We ran rev-vdW-DF2 on the dissociation of adsorbed WO2(C2H5)Cl into adsorbed WO2(C2H4)Cl and H on W(110) (remark: this method puts whole depositions too far uphill) and found that its reaction energy (each species adsorbed separately) is -0.84 eV. We ran HSE06 ΔSCF on r2SCAN geometries on B replacing As in zinc-blende gallium(III) arsenide in F-43m (charge -2, atom: As with 4 Ga at 2.45 to 2.53 Å, 3.9 Å from the defect) (remark: such values missed their lab check; one k-point can split like atoms by about 0.3 eV) and found that its core-level As 3d binding-energy shift (relative to the perfect crystal) is -0.57 eV. We ran rev-vdW-DF2//r2SCAN+rVV10 on the reaction O-H* + Hf(NEtMe)4 → O-Hf(NEtMe)3* + HNEtMe (first ligand exchange) on hydroxylated monoclinic-phase HfO2 (-111), OH site density 2.3 per nm² terminal plus 2.3 per nm² bridging (1.31 nm² simulation cell) (remark: not checked against measurements; includes a rearrangement after desorption) and found that its desorption energy of the gaseous product is -0.19 eV. We ran HSE06 on r2SCAN geometries on an In atom (bonded to 5 O; 3.76 Å from the defect) at interstitial H (charge -1; as a hydroxyl; nearest metals In at 2.7 Å, In at 2.7 Å, In at 2.9 Å, In at 3.0 Å and Ga at 3.0 Å) in amorphous In-Ga-Zn-O (In:Ga:Zn = 3:1:1) (remark: such values missed their lab check, which had only other elements; a learned potential made the glass; metals trap two of the electrons, and in HSE06 such forms are almost never as stable as charge +1) and found that its quadrupole coupling C_Q of ¹¹⁵In is -87 MHz. We ran rev-vdW-DF2 on CH2OH* → CHOH* + H* on the Ni/Si-terminated NiSi(010) surface (lattice parameters b < a < c) and found that its C-H distance in the transition state (breaking bond) is 1.80 Å, its magnitude of the transition state's imaginary frequency (rigid slab) is 669 cm-1, its net Bader charge on the adsorbate in the transition state is -0.94 e and its zero-point correction to the forward barrier is -0.16 eV. We ran r2SCAN+rVV10 on the reaction O-H* + O-SiH2Cl* → (O)2SiH2* + HCl (later ligand exchange; following O-H* + SiH2Cl2 → O-SiH2Cl* + HCl; the grafted Si is bonded to one O of the surface) on amorphous InGaZnO4 with 6.9 OH/nm² (1.16 nm² simulation cell) (remark: may be largely strain; one patch of a glass that a learned potential made) and found that its zero-point correction to the reaction energy (to the separated products) is -0.11 eV. We ran RPBE on r2SCAN geometries on substitutional Si on the Ni sublattice at an anti-phase boundary on (110) in nickel monoaluminide in Pm-3m (1/2[1-11] shift, after a sideways translation away from the ideal geometry) (remark: not checked against measurements) and found that its segregation energy (on the site nearest the fault plane, negative if bound) is -0.667 eV. When BuNH2 adsorbed on dried amorphous SiO2, with strained, exposed Si and 1.4 free OH per nm² (coverage 0.69 per nm², intact) is calculated with r2SCAN+rVV10 (remark: this method missed its lab check; one small patch, and a learned potential made the glass; the surface is metastable, as it has a lower form), the adsorption energy (negative if bound) is -2.12 eV. When the reaction Ru(hfac)2(CO)2* + O* → Ru(CF3C(O)CC(CF3)O)(hfac)(CO)2* + OH* on Ru(0001) (hfac: hexafluoroacetylacetonate) is calculated with optB88-vdW//rev-vdW-DF2 (remark: this method puts whole depositions too far uphill), the reaction energy (each species adsorbed separately) is -0.04 eV. We ran harmonic transition-state theory on r2SCAN+rVV10//rev-vdW-DF2 on the elementary step SiH2OC(CH3)(CHC(CH3)(O))* → SiHOC(CH3)(CHC(CH3)(O))* + H* over the Rh(111) slab (remark: the same calculation in rev-vdW-DF2 missed its lab check on barriers; no saddle, as the path falls straight to the products; the slab's lower magnetic state isn't used; a reactant or product has no intact minimum; further bonds break past the saddle) and found that its log10 of the backward rate constant in s⁻¹ (300 °C, per site at unit coverages) is 6.6. We ran r2SCAN+rVV10//rev-vdW-DF2 on the reaction Ir(EtCp)(chd)* → Ir(cyclo[C(CHCH3)CHCHCHCH])(chd)* + H* on Ir(211) precovered with 7.7 O per nm² (1.82 nm² cell, chd: 1,3-cyclohexadiene) (remark: the same calculation in rev-vdW-DF2 missed its lab check on clean surfaces' barriers; DFT didn't follow the whole path; it binds differently on the clean surface; the clean surface's value is doubtful) and found that its energy of the transition state less that on the clean surface, both relative to the gas is 3.15 eV. When an ordered monolayer of the phosphonic acid C6H7O3P (R-PO(OH)2 → RPO3H* + ½ H2, R = phenyl) on clean Cu(111) (coverage 3.64 molecules nm⁻², 1 per surface cell) is calculated with r2SCAN+rVV10 on rev-vdW-DF2 geometries (remark: this kind of calculation missed its lab check; such changes were mostly too negative), the change in work function on coating is -1.38 eV. When the gas-phase EI fragmentation GaCl2(OH2) + e⁻ → [GaCl(OH2)]⁺ + Cl + 2e⁻ is calculated with ωB97M-V//ωB97X-D3(BJ) (remark: not checked against measurements), the thermochemical threshold energy at 0 K is 10.94 eV. We ran rev-vdW-DF2 on the reaction Al(C2H5)I2* → AlI2* + C2H5* on Al-terminated γ-TiAl(110) (remark: this method puts whole depositions too far uphill) and found that its reaction energy (each species adsorbed separately) is 0.15 eV. When incoming H atom adsorbed on Mo(110) with 8.9 Cl per nm² already on the surface (periodic surface cell of 1.12 square nanometres) is calculated with r2SCAN+rVV10//rev-vdW-DF2 (remark: the same calculation in rev-vdW-DF2 missed its lab check on clean surfaces; the layer rearranges into a higher form than its reference, and a lower one may exist), the formation energy (against H2(g)) is -0.32 eV and the change in adsorption energy from the clean surface (positive if weaker) is 0.49 eV. We ran optB88-vdW//rev-vdW-DF2 on Co(acac)2 adsorbed on Co/Si-terminated CoSi2(110) (acac: acetylacetonate) (remark: the same calculation in rev-vdW-DF2 missed its lab check) and found that its adsorption energy (negative if bound) is -3.13 eV and its formation energy (against Co(s), CH4(g), H2O(g) and H2(g)) is 7.83 eV.